With DD-r2SCANH, we obtain for a Si dopant on a B site (Si_B) in Li2BF5 in #70 (1/4 substitution) a calculated E_LUMO − E_HOMO of 6.996 eV, a total spin moment per cell of 1 μB and a highest spin moment of any atom of 0.313 μB. With hybrid DFT (HSE06), we obtain for MnPtNi4 in #10 an average DOS within approximately ±0.4 eV of the Fermi level of 0.303 states/eV per atom, a spin polarization P close to the Fermi level of -29.95 % and a highest spin moment of any atom of 4.158 μB. With PET-OMat-S (machine-learned potential), we obtain for Al7BSb8 in Imm2 an E_f of 0.04 eV atom⁻¹. Calculations on the (010) surface of Sc5AlN6 in Cmmm (6.6 Å film) with DFT (PBEsol) yield a calculated electronic band gap of 0.45 eV. Calculations on hexagonal InGaO3 with HSE12s yield a calculated maximum gap around the Fermi energy of 3.625 eV and a calculated E_LUMO − E_HOMO of 3.625 eV. When InGaO3 (β-Ga2O3 type, C2/m) is measured, the band gap is 3.3 eV (approximate). With AM05, we obtain for a Nb dopant on a Ta site (Nb_Ta) in Ta2Pt9Al in #123 (1/4 substitution) an average DOS within approximately ±0.4 eV of the Fermi level of 0.668 states/eV per atom. With r2SCAN+rVV10, we obtain for a Zr dopant on a Ti site (Zr_Ti) in ReO3-type titanous fluoride (1/8 substitution) a total spin moment per cell of 8 μB and a highest spin moment of any atom of 0.940 μB. Calculations on the (010) surface of La6GeSe5 in #12 (19.3 Å slab) with SOGGA yield a workfunction of 2.49 eV. With DFT (r2SCAN), we obtain for the (010) surface of TiNb2Mo3 in Cmm2 (11.3 Å film) a workfunction of 4.54 eV. With DFT-LDA, we obtain for the (110) surface of Sc2RuSn in #123 (6.8 Å slab) (remark: doubtful) an average DOS within approximately ±0.2 eV of the Fermi level of 0.792 states/eV per atom. Calculations on CdAl4SbAs3Se in #6 with hybrid DFT (HSE06) yield a calculated electronic band gap of 1.60 eV. With r2SCAN0, we obtain for cadmium diarsenate in #2 a calculated electronic band gap of 4.69 eV. Calculations on a nanosheet of BiSb2GaSe6 in #8 (1 monolayer) with hybrid DFT (HSE06) yield a calculated electronic band gap of 1.06 eV. With PET-OMat-S (machine-learned potential), we obtain for a Cd dopant on a Ga site (Cd_Ga) (site 1 of 3) in FeGa in #166 (1/13 substitution) a substitution energy of 2.08 eV. Calculations on the (110) surface of ytterbium dibromide in #60 (10.1 Å slab) with HSE12s yield an E_vac − E_VBM of 6.57 eV. Calculations on the (100) surface of RaZnPF in #129 (8.3 Å slab) with hybrid DFT (HSE06) yield a conduction band minimum below the vacuum level of 2.12 eV. With DFT-LDA, we obtain for CrGaSe3 in Cmc21 a highest spin moment of any atom of 3.315 μB. With DD-r2SCANH, we obtain for neutral antisite Na on the Hg sublattice (Na_Hg) in NaHgSe in #12 (cell size N_atoms = 24) a calculated E_LUMO − E_HOMO of 1.450 eV, a total spin moment per cell of 1 μB and a highest spin moment of any atom of 0.328 μB. With r2SCAN+rVV10+SOC, we obtain for a sheet of UO2F2 in R-3m (4 layers) an E_vac − E_VBM of 8.98 eV. With PBEsol+DMFT, we obtain for the (100) surface of RuCoNiAl in #119 (3.6 Å slab) a largest screened d-shell local moment in the paramagnetic phase of 1.047 μB, a maximum short-time (τ = 0) d-shell moment of 1.670 μB and a mass enhancement m*/m of 2.174. With DFT (PBEsol), we obtain for the (110) surface of MgSc2Ni in #123 (4.5 Å slab) a calculated electronic band gap of 0.00 eV. With vdW-DF-cx, we obtain for ordered Sc0.5In0.5N in #51 an electron effective mass m* of 0.35 m0. Calculations on Hf2InN in #160 with DFT (PBEsol) yield a calculated electronic band gap of 0.00 eV. Calculations on orthorhombic lanthanum lutetium oxide with HISS yield a calculated maximum gap around the Fermi energy of 7.177 eV and a calculated E_LUMO − E_HOMO of 7.177 eV. Measurements on LaLuO3 (Pnma) find an optical gap of 5.6 eV (perovskite). Calculations on ordered ZnS0.25Se0.75 in #156 with PBEsol+D3(BJ) yield a calculated minimum direct energy gap of 1.450 eV. With LAK, we obtain for a neutral Pt vacancy (V_Pt) (next to 10 Pt and 2 W) in WPt5 in #155 (in the tungsten-rich limit, using a cell of 24 atoms) (remark: doubtful: it includes the strain energy of another functional's geometry) an E_f of 0.19 eV. With DFT (PBEsol), we obtain for FeIr2Rh in #25 (remark: not the ground state) an a of 2.675 Å, a unit cell dimension b of 3.737 Å, a unit-cell edge length c of 5.301 Å, a ρ of 17.02 g/cm^3, an avg. NN distance r_NN of 2.618 Å and a shortest nearest-neighbor distance of 2.597 Å. Calculations on neutral antisite Ta on the W sublattice (Ta_W) in TaWS4 in #59 (cell size N_atoms = 24) with rev-vdW-DF2 yield an average DOS within approximately ±0.4 eV of the Fermi level of 0.496 states/eV per atom. Calculations on the (10-10) surface of Pt5Ni in P-62m (4.1 Å film) with HISS yield an average DOS within approximately ±0.2 eV of the Fermi level of 0.347 states/eV per atom, a spin polarization P close to the Fermi level of -29.82 % and a highest spin moment of any atom of 1.018 μB. With vdW-DF2, we obtain for the (10-10) surface of In2GaAs2Sb in #164 (3.4 Å slab) an average DOS within approximately ±0.2 eV of the Fermi level of 0.760 states/eV per atom. With DFT (r2SCAN), we obtain for a neutral Ga vacancy in Ca3RhGa3Ge2 in P-62m (27-atom cell) an average DOS within approximately ±0.4 eV of the Fermi level of 0.411 states/eV per atom. Calculations on cubic Laves phase LaIr2 with vdW-DF-cx yield an average DOS within approximately ±0.4 eV of the Fermi level of 0.706 states/eV per atom.